With r²SCAN+rVV10, we obtain for (cyclopentadienyl)tris(dimethylamido)hafnium adsorbed on a full inhibitor layer of butyl(dimethylamino)dimethylsilane (bound by SiMe2(nBu)(NMe2) → SiC8H20N* + ½ H2; 2.0 per nm²) on clean (110) surface of tungsten (1.48 nm² of surface per supercell) a shortest distance from the molecule's H to an inhibitor's H of 2.19 Å, a height of the precursor's Hf above the undisturbed layer's top heavy atom of 0.1 Å and a net Bader charge of the adsorbed molecule of 0.02 e.

Calculations on the gas-phase reaction Sn(OtBu)4 + HF → SnF(OtBu)3 + tBuOH with transition-state theory on ωB97M-V//PBE0-D3(BJ) (remark: not checked against measurements; the saddle lies below the separated products; the reactants first form a complex; the barrier from the reactants' complex may be much higher) yield a log10 of the rate per molecule in s⁻¹ under 100 Pa of the co-reactant (200 °C) of 5.1, a log10 of the rate per molecule in s⁻¹ under 100 Pa of the co-reactant (300 °C) of 4.7 and a log10 of the rate per molecule in s⁻¹ under 100 Pa of the co-reactant (400 °C) of 4.4.

With B2GP-PLYP-D3(BJ)//ωB97X-D3(BJ), we obtain for gaseous MnOCl (name: chlorooxomanganese) (remark: not checked against measurements; a ground state's spin is unsure) an adiabatic ionization energy (the cation is rearranged) of 9.89 eV.

With DFT (r2SCAN), we obtain for a Ga atom (with a share of the trapped electrons; neighbours O at 1.82, 1.88 and 2.00 Å; H at 1.55 Å; nearest metal Ga at 2.76 Å; 1.55 Å from the defect) at an O vacancy holding one H (charge -1; as H on metal; the missing O was bonded to 1 In and 2 Ga; nearest metals Ga at 1.7 Å, Ga at 1.9 Å, In at 2.0 Å, In at 3.2 Å and Ga at 3.2 Å) in amorphous InGaO_x (In/Ga = 3/1) (remark: a learned potential made the glass; it may ionize in a larger cell; metals trap two of the electrons, and in HSE06 such forms are almost never as stable as charge +1) a gain of s electrons in the atom's sphere (relative to the same atom without the defect) of 0.07.